First-principles data

[PBEsol+DMFT] NTaV (No. 156): calculated band gap = 0.00 eV
[vdW-DF] BaF₁₂V₂ (No. 1), isolated sheet, layer count 1: calculated band gap = 3.19 eV
[HSE06+D3] AlGa₃Se₂Te₂ (No. 1): calculated band gap = 1.40 eV
[r2SCAN] HgPt (No. 123): calculated band gap = 0.00 eV